Calculations on the recoil ejection of HfCl from the surface of reconstructed bare monoclinic HfO$_{2}$(001) with O then replaced by 2 Cl at 2.8 per nm² (kick away from the surface along its normal, on HfCl as a whole incl. bridging ligands, 5 Hf-O, 1 Hf-Cl and 1 Cl-Hf anchoring bonds, Hf 3.62 Å below the topmost atom, 1.06 nm² cell, 0 K) with RPBE on r2SCAN geometries (remark: not checked against measurements) yield an unrelaxed binding energy of HfCl (cost of removal as a neutral unit, all atoms fixed) of 18.45 eV.

With r2SCAN+rVV10 on r2SCAN geometries, we obtain for the recoil ejection of N from the surface of TiN(111), with a full layer of F in the places of the next N (N atom 2.45 Å below the topmost atom, with 6 N-Ti bonds to the surface, recoil along the outward surface normal, 0.93 nm² cell, 0 K) (remark: not checked against measurements) an unrelaxed binding energy of N (cost of removal as a neutral atom, all atoms fixed) of 8.55 eV.

With HSE06 on r2SCAN geometries, we obtain for the recoil ejection of SiF(OH) from the surface of OH-terminated a-SiO$_{2}$, reconstructed, then dosed with HF at 0.7 nm⁻² (T = 0 K, supercell area 1.45 nm², outward normal recoil of the whole SiF(OH) species, with its Si atom 2.58 Å deeper than the topmost atom and 2 Si–O bonds to the surface) (remark: not checked against measurements; a learned potential made the glass) an unrelaxed binding energy of SiF(OH) (cost of removal as a neutral unit, all atoms fixed) of 10.76 eV.

Calculations on the recoil ejection of GeF from the surface of F-modified Ge(100) (12.5 F atoms/nm² added to the clean p(2×2) buckled-dimer surface) (collective outward surface-normal kick of GeF, 2 Ge-Ge and 2 Ge-F substrate bonds, Ge 1.73 Å below the highest atom, 1.28 nm² cell, 0 K) with HSE06 on r2SCAN geometries (remark: the same calculation in r2SCAN missed its lab check on differences between elements' cohesive energies) yield an unrelaxed binding energy of GeF (cost of removal as a neutral unit, all atoms fixed) of 5.18 eV.

Calculations on the recoil ejection of H from the surface of Si(100)-(2×1), with one H on each dimer atom, then modified (added HF: 5.1 per nm²) (kick along the outward normal to the H atom, which has 1 H-Si bond to the surface and is outermost, 1.18 nm² cell at 0 K) with r2SCAN+rVV10 on r2SCAN geometries (remark: the same calculation in r2SCAN missed its lab check on differences between elements' cohesive energies) yield an unrelaxed binding energy of H (cost of removal as a neutral atom, all atoms fixed) of 3.86 eV.

With r2SCAN+rVV10 on r2SCAN geometries, we obtain for the recoil ejection of Al from the surface of O-modified Al(110) (8.9 O nm⁻² added to the bare surface) (out-of-plane outward kick to Al, surface bonds 2 Al-Al and 4 Al-O, 0.49 Å below the highest atom, 0.90 nm² cell, T 0 K) (remark: the same calculation in r2SCAN missed its lab check on differences between elements' cohesive energies) an unrelaxed binding energy of Al (cost of removal as a neutral atom, all atoms fixed) of 13.38 eV.